Simulation summary

| formula | case | method | remark | result |
|---|---|---|---|---|
| bare Ru(0001) surface | reaction MoCl5 → MoCl4* + Cl* at a full inhibitor layer of acetylacetone (enol) (bound by Hacac → C5H7O2* + ½ H2; 2.5 per nm²), less one molecule per cell,, 1.57 nm² supercell | r2SCAN+rVV10 | not checked against measurements | apparent barrier (transition state vs. separated reactants) -4.62 eV; ΔETS, inhibited minus uninhibited surface, each at its best site 1.20 eV; reaction energy before product desorption, relative to the separated reactants -5.21 eV |
| amorphous Al2O3 with 7.2×10¹⁴ OH/cm² | reaction Mo(cht)(CO)3 → Mo(cht)(CO)2* + CO (Mo(cht)(CO)3 = tricarbonyl(cycloheptatriene)molybdenum) at a full inhibitor layer of butylphosphonic acid (bound by BuPO3H2 + OH* → PC4H10O3* + H2O; 5.4 per nm²), 1.11 nm² supercell | rev-vdW-DF2//r2SCAN+rVV10 | not checked against measurements; from a constrained structure, not a true saddle; one patch of a glass that a learned potential made; the reference layer relaxed to a lower form; the slab has a lower form | apparent barrier (transition state vs. separated reactants) 13.35 eV; ETS − EIS, with the adsorbed state as initial state (IS) 14.00 eV; ΔETS, inhibited minus uninhibited surface, each at its best site 12.92 eV |